Calculations on a H–N defect pair (H_i–N_O) in theta-Al2O3 (#12) (charge +1, spin 1/2, on the O site with 3 Al at a mean 1.79 Å, about C1 symmetry, nucleus: O with 3 Al at 1.75 to 1.87 Å, 2.9 Å from the atom with the most spin) with HSE06 (remark: this charge is never the stable one) yield a principal ¹⁷O hyperfine value (smallest in size) of -0.01 MHz, a principal ¹⁷O hyperfine value (middle in size) of 0.01 MHz, a principal ¹⁷O hyperfine value (largest in size) of -11.2 MHz and a core-polarization part of the isotropic ¹⁷O hyperfine coupling of 2.83 MHz.
With r2SCAN+rVV10, we obtain for the band of the rock of CH3 bonded to three Mo (mixed with the torsion of CH3 bonded to three Mo; the lower in wavenumber of 2 such; one mode per cell) at the reacting site after the step AlMe3 → AlMe2* + Me* on bare Mo(110) (1.1 nm² cell) (remark: such values missed their lab check in r2SCAN+rVV10; the product may have lower forms) a harmonic wavenumber of 469 cm-1 and a harmonic wavenumber with D in place of H of 336 cm-1.
With r2SCAN, we obtain for an O atom (bonded to 1 In and 2 Ga; 2.79 Å from the defect) at an O vacancy holding one H (charge +1; as H on metal; the missing O was bonded to 2 In and 1 Ga; nearest metals Ga at 1.8 Å, In at 2.1 Å, In at 2.6 Å, In at 3.2 Å and In at 3.7 Å) in amorphous In-Ga-Zn oxide (In:Ga:Zn = 3:1:1) (remark: such values missed their lab check; a learned potential made the glass) a quadrupole coupling C_Q of ¹⁷O of 3.74 MHz and a field-gradient asymmetry η of 0.58.
With B3LYP-D4/C-PCM, we obtain for the second transition state in the aqueous cleavage of the Hf-N bond of Hf(OH)3-NHHf(OH)3 (a cluster model of the oxidised surface of a nitride of Hf) by HF2⁻ (3 further explicit waters, etchant at 1 mol/L, a path on which the metal first binds the new group; at this point: Hf-F forms) a Hf-N distance (bond to the leaving group) of 2.288 Å, a magnitude of the imaginary frequency of 124 cm-1, a Hf-F distance (forming bond) of 2.745 Å and an angle between the forming bond and the bond to the leaving group of 67 degrees.
With PBEsol ΔSCF on HSE06 geometries, we obtain for a Si atom (bonded to 3 N at 1.79 to 1.86 Å and 1 Ga at 2.47 Å; 1.6 Å from the defect's centre; 0.8 Å into the amorphous Si3N4 from the interface at the N face (000-1) of Al0.25Ga0.75N) at an N vacancy (charge -1; 0.8 Å into the Al0.25Ga0.75N from the interface at the N face (000-1) of Al0.25Ga0.75N) in a stack of Si3N4 on the polar faces of Al0.25Ga0.75N (remark: atoms' shifts narrowly missed their lab check; one small model of the interface; the frozen core made Si's shifts 12% too large in test molecules) a core-level Si 2p binding-energy shift (relative to the mean line inside the amorphous Si3N4 without the defect) of -0.91 eV, an initial-state part of the Si 2p shift (relative to the mean line inside the amorphous Si3N4 without the defect) of -0.31 eV and a final-state (screening) part of the Si 2p shift (relative to the mean line inside the amorphous Si3N4 without the defect) of -0.60 eV.
With PBE0-D3(BJ)//ωB97X-D3(BJ), we obtain for the gas-phase dissociative ionization e⁻ + ScCp2(SiH3) → ScCp2 + SiH3⁺ + 2 e⁻ (remark: not checked against measurements) a thermochemical threshold energy at 0 K of 10.64 eV.
Calculations on the etch step (*Si)2SiI2 → the surface without it + SiI2(g) (SiI2 leaving; once the site has reacted with 1 HI) on (111) surface of silicon with every outermost atom terminated by a single hydrogen atom (in-plane cell area of 1.15 nm²) with r2SCAN+rVV10 (remark: this method missed its lab check on barriers; the product is barely a minimum; the saddle may be that of another motion) yield a reverse barrier (from the adsorbed products) of 0.01 eV.
With r2SCAN ΔSCF on r2SCAN+rVV10 geometries, we obtain for a surface O atom (bonded to 2 Hf, and to Hf of the adsorbate; 0.3 Å below the adsorbate-free surface's top heavy atom) beside intact adsorbed HfCl4 on OH-terminated m-HfO2(001) (7.6 bridging OH nm⁻²) (at a coverage of 0.95/nm²) (remark: its lab check passed, but had no case like this; partly dissociated, with a bond stretched by over 18%) a core-level O 1s binding energy (from the vacuum level of the adsorbate-free surface, calibrated to one measured line) of 535.29 eV, a core-level O 1s binding-energy shift (relative to the substrate's own line) of -0.01 eV, an initial-state part of the O 1s shift (relative to the substrate's own line) of -0.13 eV and a final-state (screening) part of the O 1s shift (relative to the substrate's own line) of 0.12 eV.
Calculations on a (101) slab of VAl3 (#139) (D0₂₂, 17.0 Å slab, stepped surface, 4.89 × 7.21 Å surface cell at 74°, Al atom 0.71 Å below the topmost atom) with r2SCAN (remark: r2SCAN probably overstates the clean faces' magnetism) yield a Bader charge of 0.02 e, a shortest Al-Al distance of 2.655 Å and an atomic magnetic moment of 0.04 μB.
With PBEsol + non-self-consistent spin-orbit coupling on rescaled r2SCAN geometries, we obtain for a free-standing 1.87 nm thick (110) film of OsSi (#221) (9-layer slab) a density of states at the Fermi level of 0.365 states/(eV atom).
Calculations on cation-anion co-doped ZrO2 (Gd on 12.5% of metal sites, F on 6.25% of anion sites) in the antipolar orthorhombic Pbca phase (zero pressure, one Zr28Gd4O60F4 SQS) with r2SCAN+rVV10 (remark: not checked against measurements) yield a shortest edge of the pseudocubic cell of 5.094 Å, a middle edge of the pseudocubic cell of 5.149 Å and a longest edge of the pseudocubic cell of 5.295 Å.
With r2SCAN ΔSCF on r2SCAN+rVV10 geometries, we obtain for a Si atom (in C6H16NSi; bonded to 2 H and N, and to N of the surface) of reacted SiH3(NiPr2) (split into C6H16NSi (on Ga and N) and H (on Ga)) on bare GaN(10-10) surface (at a coverage of 1.01/nm²) (remark: its lab check passed, but had no case like this; other products may be lower) a core-level Si 2p3/2 binding energy (from the vacuum level of the adsorbate-free surface, calibrated to one measured line) of 106.30 eV.
Calculations on a Sr–C defect pair (Sr_Hf–C_O) in ordered Hf0.5Zr0.5O2 (#7) (polar orthorhombic phase, Hf and Zr in alternate (001) planes, charge -1, spin 1/2, on the O site with 2 Hf and 1 Zr at a mean 2.11 Å, about C1 symmetry, nucleus: Sr with 7 O at 2.36 to 3.06 Å and 1 C at 2.61 Å, part of the defect, 2.61 Å from the atom with the most spin) with HSE06 yield a quadrupole coupling eQVzz/h of ⁸⁷Sr of -61.8 MHz, a field-gradient asymmetry η of 0.68, a net spin on the atom (in its Voronoi cell) of 0.009 electrons, a net s spin on the atom (in its PAW sphere) of -0.002 electrons, a net d spin on the atom (in its PAW sphere) of 0.005 electrons and a net f spin on the atom (in its PAW sphere) of 0.001 electrons.
With r2SCAN+rVV10, we obtain for a bilayer of boron phosphide on WSSe (Se-W-S from the bottom) sliding from AbA Ba to AbA Cb stacking (stacking listed bottom to top, anions in uppercase, layers strained to a common in-plane lattice constant) (remark: not checked against measurements) a lattice constant of 3.217 Å, a biaxial strain of the WSSe (Se-W-S from the bottom) layer of -0.62 %, a magnitude of the electrostatic potential step across a lone WSSe layer on this lattice of 0.722 V, a biaxial strain of the boron phosphide layer of 0.56 %, a change in the electrostatic potential step (vacuum above minus below) of 138.4 mV and a switchable 2D polarization (half the magnitude of the change in the vertical dipole per area) of 0.613 pC/m.
With ωB97X-D3(BJ), we obtain for the reactant-side complex (gas-phase ligand exchange, IrH(CO)4 + Zn(C2H5)2 → Ir(C2H5)(CO)4 + ZnH(C2H5)) (singlet spin state) a Zn-H distance (bond that the reaction forms) of 3.63 Å and a Zn-H Mayer bond order (bond that the reaction forms) of 0.00.
Calculations on the TaC(100)-supported Mn_5 cluster (bare support) (most stable structure located, not reacted with the substrate) with r2SCAN+rVV10 (remark: this method missed its lab check) yield a binding energy per atom against isolated adatoms (positive if bound) of 0.77 eV, an energy to detach one atom as an isolated adatom of 0.79 eV, a binding energy per atom against free atoms (positive if bound) of 2.96 eV and an energy to split into adsorbed clusters of 3 and 2 atoms of 1.20 eV.
With rev-vdW-DF2, we obtain for adsorbed CH on Ir(100) (remark: this method missed its lab check) a formation energy (against CH4(g) and H2(g)) of 0.16 eV.
Calculations on a N–N defect pair (N_O–N_O) in m-ZrO2 (charge +3, spin 1/2, on the O site with 3 Zr at a mean 2.09 Å and the O site with 3 Zr at a mean 2.09 Å, about C1 symmetry, nucleus: O with 4 Zr at 2.15 to 2.27 Å, 2.99 Å from the atom with the most spin) with DD-PBE0 on HSE06 geometries (remark: the sign means little, as η is near 1) yield a quadrupole coupling eQVzz/h of ¹⁷O of -0.52 MHz.
With PBE0-D3(BJ)/SMD//B3LYP-D4 with 12 explicit outer waters, we obtain for H⁺ dissociation from aqueous [Cu(C10H13N2O8)]⁻ to form [Cu(C10H12N2O8)]²⁻ (ligand, in any protonation state: ethylenediaminetetraacetate) (remark: the same calculation in ωB97M-V/SMD missed its lab check; the method's mean absolute error on like measurements is 2.2 log units) a pKa at 25 °C of 5.4.
With r2SCAN+rVV10//rev-vdW-DF2, we obtain for the reaction Rh(EtCp)(chd)* → Rh(cyclo[CH2CHCHCHCHCH])(EtCp)* + H* on Rh(111) precovered with 10.2 H per nm² (1.57 nm² cell, chd: 1,3-cyclohexadiene) (remark: the same calculation in rev-vdW-DF2 missed its lab check on clean surfaces' barriers; the slab's lower magnetic state isn't used) an activation barrier from the adsorbed reactant of 0.70 eV and an energy of the transition state less that on the clean surface, both relative to the gas of 0.16 eV.
Calculations on an added Cl atom in ZrSi2 (#63) (kick-out configuration on an Si site) with PBEsol + defect scattering theory (remark: not checked against measurements; a host atom left its site as it relaxed; another form has nearly the same energy) yield a residual resistivity in the dilute limit (averaged over directions) of 60.3 μΩ cm per at.%.
With optB88-vdW//rev-vdW-DF2, we obtain for the reaction SiHCl3* → SiHCl2* + Cl* on Si-terminated PtSi(011) (axes b < a < c) precovered with 6.3 Cl per nm² (A = 1.58 nm²) (remark: the same calculation in rev-vdW-DF2 missed its lab check on clean surfaces' barriers; the barrier may be too high, as the path starts above the reactants' lowest state; the surface itself rearranges; the clean surface's value is doubtful; it binds differently on the clean surface) an energy of the transition state less that on the clean surface, both relative to the gas of 1.90 eV.
With PBEsol on HSE06 geometries, we obtain for a F–Al defect pair (F_O–Al_Si) in zircon-type HfSiO4 (charge -1, spin 1/2, about Cs symmetry, nucleus: F with 1 Al at 1.74 Å and 2 Hf at 2.23 to 2.35 Å, part of the defect, 2.23 Å from the atom with the most spin) (remark: this charge is never the stable one) a net spin on the atom (in its Voronoi cell) of 0.031 electrons.
Calculations on the band of the O-H stretch of weakly hydrogen-bonded OH bonded to Hf and Si (one mode per cell) at the reacting site after the step O-H* + O-Hf(OMe)3* → (O)2Hf(OMe)2* + MeOH (earlier: Hf(OMe)4 monomer binds at O-H and loses OMe as MeOH) on amorphous SiO2 surface with 4.1 OH groups per nm² (simulation cell of 1.5 nm²) with rev-vdW-DF2 (remark: one small patch, and a learned potential made the glass; the product may have lower forms) yield a mean length of the stretching bonds of 0.978 Å.